Q: What does our DFT code (r²SCAN) give for cubic GaN doped with magnesium to a concentration of 10^17 cm⁻³ and grown at 750 °C, anion share 1 and a hydrogen pressure of 10^−2 bar (remark: hydrogen from H2 or its compound with the anion, whichever gives it the lower chemical potential)?
A: The Fermi energy εF at a temperature of 300 K is 0.184 eV.

Q: What does VASP (PBEsol) give for lithium-doped ZnO with a dopant concentration of 10^20.2 cm⁻³, annealed at 800 °C after growth at 1300 °C, an anion share of 1 and a hydrogen partial pressure of 10^0 bar (remark: hydrogen from H2 or its compound with the anion, whichever gives it the lower chemical potential)?
A: The Fermi energy εF at a temperature of 300 K is 0.0475 eV, the acceptor level above the valence band maximum is 0.234 eV, the log₁₀ of the concentration of compensating charges in cm⁻³ is 15.42, the log₁₀(solubility/cm⁻³) is 21.48 and the supersaturation of the dopant is -0.772 eV.